First-principles data

formula & system & method & remark & standard deviation of the formation energy over sites, charge state -1 [eV] \\
\hline
O vacancy capturing one H in amorphous In-Y-O (In:Y = 5:1) & E$_{F}$ at the CBM, chemical potentials referenced to ½O$_{2}$ and ½H$_{2}$ & r2SCAN & a learned potential made the glass; not checked against measurements; some of its traps are shallow in r2SCAN, and may ionise in a larger cell & 0.39 \\